First-principles data

When a H interstitial adjacent to an Y substitutional on Hf in ferroelectric orthorhombic hafnium dioxide (charge +1, spin 1/2, about C1 symmetry, nucleus: Y with 8 O at 2.14 to 3.06 Å and 1 H at 2.75 Å, part of the defect, 2.39 Å from the atom with the most spin) is calculated with DD-PBE0 on HSE06 geometries (remark: the electron may be partly the host's own; the isotropic part lacks core polarization), the A_iso(⁸⁹Y) is 1.21 MHz and the A_dip(⁸⁹Y) (A∥ = A_iso + 2A_dip) is -0.55 MHz.
When an Y substitutional on Ge adjacent to a P substitutional on Ge in alpha-quartz germanium oxide (charge +1, spin 1/2, about C1 symmetry, nucleus: Y with 6 O at 2.04 to 3.00 Å, part of the defect, 2.48 Å from the atom with the most spin) is calculated with HSE06 hybrid DFT (remark: a lower, rearranged state exists; the isotropic part lacks core polarization), the A_iso(⁸⁹Y) is 4.90 MHz and the A_dip(⁸⁹Y) (A∥ = A_iso + 2A_dip) is 0.05 MHz.
We ran PBEsol on HSE06 geometries on a H interstitial adjacent to a missing Y atom in cubic yttrium(III) oxide (charge -1, spin 1/2, on the Y site with 6 O at a mean 2.28 Å, about C1 symmetry, nucleus: Y with 6 O at 2.19 to 2.31 Å, 2.29 Å from the atom with the most spin) (remark: this charge is never the stable one; the isotropic part lacks core polarization) and found that its A_iso(⁸⁹Y) is 6.32 MHz and its A_dip(⁸⁹Y) (A∥ = A_iso + 2A_dip) is 0.07 MHz.
We ran HSE06 hybrid DFT on a missing O atom adjacent to an Y substitutional on Zr in m-zirconium oxide (charge 0, spin 1/2, on the O site with 3 Zr at a mean 2.09 Å, about C1 symmetry, nucleus: Y with 6 O at 2.16 to 2.29 Å, part of the defect, 4.08 Å from the atom with the most spin) (remark: hardly checked against measurements for such a metal; the isotropic part lacks core polarization) and found that its A_iso(⁸⁹Y) is -37.6 MHz and its A_dip(⁸⁹Y) (A∥ = A_iso + 2A_dip) is -3.94 MHz.
We ran r2SCAN on HSE06 geometries on an Y substitutional on Al adjacent to a Hf substitutional on Al in AlN (aluminium nitride) (charge -1, spin 1, about Cs symmetry, nucleus: Y with 5 N at 2.18 to 2.97 Å, part of the defect, 2.92 Å from the atom with the most spin) (remark: hardly checked against measurements for such a metal; the orbital term is left out, and may be large; the isotropic part lacks core polarization) and found that its A_iso(⁸⁹Y) is -14.9 MHz and its A_dip(⁸⁹Y) (A∥ = A_iso + 2A_dip) is -3.57 MHz.
We ran HSE06 hybrid DFT on an Y substitutional on Hf adjacent to a La substitutional on Hf in HfZrO4 (hafnium zirconate) (Pc) (polar orthorhombic phase, Hf and Zr in alternate (001) planes, charge -1, spin 1/2, about C1 symmetry, nucleus: Y with 8 O at 2.15 to 2.94 Å, part of the defect, 2.22 Å from the atom with the most spin) (remark: this charge is never the stable one; the isotropic part lacks core polarization) and found that its A_iso(⁸⁹Y) is 7.92 MHz and its A_dip(⁸⁹Y) (A∥ = A_iso + 2A_dip) is -0.48 MHz.